Computed values

When substitutional C on an O site near the amorphous SiO2/amorphous InGaZnO4 interface (4.0 Å into the a-InGaZnO4 from interface 1) is calculated with HISS (remark: one site in one model; the glass itself may hold the carrier; includes a wider rearrangement of the stack; an unsure charge correction; the same calculation in HSE06 missed its lab check), the transition level above valence band of amorphous InGaZnO4 (+6/+4) is 3.18 eV.

We ran TASK on Sn on Ga's site with added H near the interface of amorphous Al2O3 on amorphous InGaZnO4 (2.5 Å into the amorphous InGaZnO4 from interface 2) (remark: one site in one model; a metastable level in HSE06; includes a wider rearrangement of the stack; the same calculation in HSE06 missed its lab check) and found that its transition level above valence band of amorphous InGaZnO4 (+1/0) is 1.03 eV.

When a Ga vacancy near the buried interface between amorphous HfO2 (top) and amorphous InGaZnO4 (bottom) (1.0 Å into the a-InGaZnO4 from interface 1) is calculated with HSE06 (remark: one site in one model; a metastable level; the glass itself may hold the carrier; the defect moves or rebonds away from this site; this method missed its lab check), the transition level above valence band of amorphous InGaZnO4 (-2/-3) is 1.87 eV.